perovskite BaTiO3 with 4 Ca for Ba and 4 Hf for Ti in 8 formula units (one quasi-random cell, stress-free, space group P1) was studied in HSE06 on r2SCAN+rVV10 geometries (remark: not checked against measurements), where its computed band gap equals 4.1 eV.

Within r2SCAN+rVV10, a Ruddlesden-Popper Sr4Ti3O10 supercell (2 f.u.) in which Ca replaces 1 of the Sr atoms (stress-free, space group P1) (remark: not checked against measurements) is found to have a computed band gap of 2.3 eV.

Within r²SCAN, antipolar orthorhombic (Pbca) HfO2 with Y on 12.5% of the cation sites and compensating vacancies on 3.12% of the O sites (clamped to the polar phase's (111) plane at 0% biaxial strain, in its own lowest orientation, one quasi-random Hf28Y4O62 cell) (remark: not checked against measurements) is found to have a computed band gap (counting any defect levels) of 4.4 eV.

yttrium–germanium co-doped tetragonal HfO2 (P42/nmc), on 12.5% and 6.25% of cation sites respectively, with 3.12% of O sites vacant as compensation (stress-free, one quasi-random Hf26Y4Ge2O62 cell) was studied in HSE06 (remark: not checked against measurements; the tetragonal cell is distorted, and is tetragonal only on average), where its computed band gap (counting any defect levels) equals 6.1 eV.

O-deficient, Ca-doped monoclinic Hf0.25Zr0.75O2 (P21/c), 6.25% of cation sites holding Ca and 3.12% of O sites empty for charge neutrality (stress-free, one quasi-random Zr23Hf7Ca2O62 cell) was studied in HSE06 on r2SCAN+rVV10 geometries (remark: not checked against measurements), where its computed band gap (counting any defect levels) equals 5.2 eV.

Within HSE06, ZrO2:(Sr,Nb) in the polar Pca2₁ phase, on 6.25% and 12.5% of cation sites respectively (stress-free, one quasi-random Zr26Nb4Sr2O64 cell) (remark: not checked against measurements) is found to have a computed band gap (counting any defect levels) of 4.7 eV.

HfO2 (polar orthorhombic Pca2₁) doped with Lu on 6.25% of the cation sublattice and charge-balanced by vacancies on 1.56% of O sites ((001) film at -2% biaxial strain, one quasi-random Hf30Lu2O63 cell) was studied in HSE06 on r2SCAN+rVV10 geometries (remark: not checked against measurements), where its computed band gap (counting any defect levels) equals 4.9 eV.

AlN in the NaCl (B1) structure containing 4.17% zinc and 4.17% tin on the metal sites (stress-free, one quasi-random Al44Zn2Sn2N48 cell) was studied in LDA (remark: the same calculation in HSE06 missed its lab check), where its computed band gap (counting any defect levels) equals 3.4 eV.

HfO2 (polar orthorhombic Pca2₁) doped with Gd on 6.25% of the cation sublattice and charge-balanced by vacancies on 1.56% of O sites ((001) film at -2% biaxial strain, one quasi-random Hf30Gd2O63 cell, uniform polarization reversal through the tetragonal structure) was studied in HSE06 on r2SCAN+rVV10 geometries (remark: 4f levels left out), where its computed band gap (at the transition state) equals 5.3 eV.

layered hexagonal ZnS doped with 25 cat% Mg, held flat (stress-free, one quasi-random Zn36Mg12S48 cell) was studied in LDA (remark: the same calculation in HSE06 missed its lab check), where its computed band gap (counting any defect levels) equals 1.4 eV.

Within r²SCAN, Al0.67Sc0.33N in the NaCl (B1) structure containing 8.33% calcium and 8.33% silicon on the metal sites (stress-free, one quasi-random Al24Sc16Si4Ca4N48 cell) (remark: the same calculation in HSE06 missed its lab check) is found to have a computed band gap (counting any defect levels) of 1.1 eV.

Within HSE06 on r2SCAN+rVV10 geometries, (Zn, La) co-substituted perovskite CaTiO3 (1 Zn on Ti sites and 2 La on Ca sites per 8 formula units) (lowest arrangement found, stress-free, space group P1) (remark: not checked against measurements) is found to have a computed band gap of 3.4 eV.

Al:ZrO2, monoclinic P21/c, with 12.5% of the cations replaced by Al in a cluster of neighbouring sites and compensating vacancies on 3.12% of the O sites (stress-free, Zr28Al4O62 cell) was studied in HSE06 on r2SCAN+rVV10 geometries (remark: not checked against measurements), where its computed band gap (counting any defect levels) equals 5.1 eV.

a bilayer of PtSSe (Se-Pt-S from the bottom) on PtS2 in AbC BaC stacking (sites lettered from the bottom, anions in capitals, strained to a common lattice) was studied in r2SCAN+rVV10 (remark: not checked against measurements), where its computed band gap equals 1.2 eV.

Within HSE06 on r2SCAN+rVV10 geometries, ZrSSe stacked AbC AcB on a ZrSe2 layer, its S side down and Se side up (S-Zr-Se) (sites lettered from the bottom, anions in capitals, strained to a common lattice) (remark: not checked against measurements) is found to have a computed band gap of 1.1 eV.

t-phase Hf0.5Zr0.5O2 (P42/nmc) with 6.25% Ag (cation-site basis) and 4.69% compensating O vacancies (O-site basis) (stress-free, one quasi-random Hf15Zr15Ag2O61 cell) was studied in r2SCAN+rVV10 (remark: not checked against measurements; the tetragonal cell is distorted, and is tetragonal only on average), where its computed band gap (counting any defect levels) equals 3.4 eV.

zinc- and hafnium-codoped wurtzite AlN, with 8.33% and 8.33% of cation sites occupied, respectively ((0001) film at -1% biaxial strain, one quasi-random Al40Zn4Hf4N48 cell, lowest unconstrained path found for polarization reversal in 48 formula units) was studied in HSE06 on r2SCAN+rVV10 geometries, where its computed band gap (at the transition state) equals 3.7 eV.

Within HSE06 on r2SCAN+rVV10 geometries, O-deficient, Ca-doped monoclinic Hf0.75Zr0.25O2 (P21/c), 3.12% of cation sites holding Ca and 1.56% of O sites empty for charge neutrality (stress-free, one quasi-random Hf23Zr8CaO63 cell) (remark: not checked against measurements) is found to have a computed band gap (counting any defect levels) of 5.3 eV.

Within HSE06 on r2SCAN+rVV10 geometries, monoclinic (P21/c) ZrO2 with Sr on 3.12% of the cation sites, compensating vacancies on 1.56% of the O sites and uncompensated vacancies on 3.12% of the O sites (stress-free, one quasi-random Zr31SrO61 cell) (remark: not checked against measurements) is found to have a computed band gap (counting any defect levels) of 1.4 eV.

ZrO2:(Sr,Mo) in the polar Pca2₁ phase, on 6.25% and 6.25% of cation sites respectively (stress-free, one quasi-random Zr28Sr2Mo2O64 cell) was studied in r²SCAN (remark: not checked against measurements), where its computed band gap (counting any defect levels) equals 2.4 eV.

Within HSE06 on r2SCAN+rVV10 geometries, layered hexagonal (held flat) GaN with Ca on 8.33% of the cation sites and Ti on 8.33% of the cation sites (clamped to the wurtzite phase's (0001) plane at -2% biaxial strain, one quasi-random Ga40Ca4Ti4N48 cell) (remark: this method missed its lab check) is found to have a computed band gap (counting any defect levels) of 2.9 eV.

Within HSE06 on r2SCAN+rVV10 geometries, w-GaN:In with In at 16.7% of cation sites ((0001) film at -3% biaxial strain, one quasi-random Ga40In8N48 cell, lowest unconstrained path found for polarization reversal in 48 formula units) is found to have a computed band gap (at the transition state) of 2.7 eV.

Within HSE06 on r2SCAN+rVV10 geometries, Hf0.5Zr0.5O2 (polar orthorhombic Pca2₁) doped with Ga on 12.5% of the cation sublattice and charge-balanced by vacancies on 3.12% of O sites ((001) film at +2% biaxial strain, one quasi-random Hf14Zr14Ga4O62 cell, lowest unconstrained path found for polarization reversal in 32 formula units) (remark: the polar phase is strongly distorted) is found to have a computed band gap (at the transition state) of 5.4 eV.

Within LDA, SnSSe stacked AbC AcB on a ZrS2 layer, its Se side down and S side up (Se-Sn-S) (sites lettered from the bottom, anions in capitals, strained to a common lattice) (remark: not checked against measurements) is found to have a computed band gap of 0.6 eV.

Within PBEsol, tin-doped zinc blende ZnO, 4.17% of cation sites, with vacancy compensation on 4.17% of cation sites (stress-free, one quasi-random Zn44Sn2O48 cell) (remark: the same calculation in HSE06 missed its lab check) is found to have a computed band gap (counting any defect levels) of 0.3 eV.

Within HSE06 on r2SCAN+rVV10 geometries, ZrO2 (polar orthorhombic Pca2₁) doped with Ga on 6.25% of the cation sublattice and charge-balanced by vacancies on 1.56% of O sites ((001) film at -2% biaxial strain, one quasi-random Zr30Ga2O63 cell, uniform polarization reversal with oxygen crossing the cation planes, through Pbcm) is found to have a computed band gap (at the transition state) of 5.0 eV.

Within HSE06 on r2SCAN+rVV10 geometries, LaLuO3 with the perovskite structure ((111) film at 0% biaxial strain, space group Pnma) (remark: not checked against measurements; 4f levels left out) is found to have a computed band gap of 6.6 eV.

Within HSE06 on r2SCAN+rVV10 geometries, t-phase ZrO2 (P42/nmc) with 6.25% Ho (cation-site basis) and 1.56% compensating O vacancies (O-site basis) (stress-free, one quasi-random Zr30Ho2O63 cell) (remark: not checked against measurements; 4f levels left out) is found to have a computed band gap (counting any defect levels) of 5.6 eV.

Within PBEsol, an α-In2Se3-type monolayer of Ga2O3 (relaxed from a polar start, fourfold metal below and sixfold above) (remark: not checked against measurements) is found to have a computed band gap of 1.5 eV.

zirconium-doped wurtzite AlN (6.25% of the cation sites) with 2.08% compensating cation vacancies ((0001) film at +3% biaxial strain, one quasi-random Al44Zr3N48 cell, uniform polarization reversal through the layered hexagonal structure) was studied in HSE06 on r2SCAN+rVV10 geometries, where its computed band gap (at the transition state) equals 3.8 eV.

antipolar Pbca-Hf0.25Zr0.75O2 with 6.25% of the host cations replaced by lanthanum and 1.56% of the oxygen sites left vacant to compensate (stress-free, one quasi-random Zr23Hf7La2O63 cell) was studied in HSE06 on r2SCAN+rVV10 geometries (remark: not checked against measurements), where its computed band gap (counting any defect levels) equals 5.1 eV.

Within r2SCAN+rVV10, antipolar Pbca-Hf0.75Zr0.25O2 with 3.12% of the host cations replaced by barium and 1.56% of the oxygen sites left vacant to compensate (stress-free, one quasi-random Hf23Zr8BaO63 cell) (remark: not checked against measurements) is found to have a computed band gap (counting any defect levels) of 4.5 eV.